Calculated properties

1. trigonal Li2Ti3Sb2Te2 in P-3m1, trigonal: r²SCAN net magnetic moment 0.00 μB per atom
2. orthorhombic barium tin sulfide (BaSnS3) in Pnma, orthorhombic: r2SCAN+rVV10 net magnetic moment 0.00 μB per atom
3. Co2Ru5 in C2/m: r²SCAN (remark: the magnetic order is undecided) net magnetic moment 0.56 μB per atom
4. monoclinic beryllium manganese fluoride (BeMn2F6) in C2/c, monoclinic: r2SCAN+U net magnetic moment 0.00 μB per atom
5. tetragonal TeI2 in P42/mnm, tetragonal: r2SCAN+rVV10 net magnetic moment 0.00 μB per atom
6. Ca2InSn2 in P4/mnc: r²SCAN net magnetic moment 0.00 μB per atom
7. tetragonal ruthenium technetium oxide (RuTcO4) in P-421m, tetragonal: SCAN net magnetic moment 0.00 μB per atom
8. monoclinic calcium bismuth iron oxide (CaBiFeO4) in P21/c, monoclinic: r2SCAN+U net magnetic moment 0.00 μB per atom